DFT results

formula & space group & case & method & average nearest-neighbor distance [Å] & mean distance between the zirconium site and the 14 closest atoms [Å] \\
\hline
Zr$_{6}$IrPd & I4/mmm & on the lattice of Ti6IrPd & DFT (r2SCAN) & 2.720 & 2.947 \\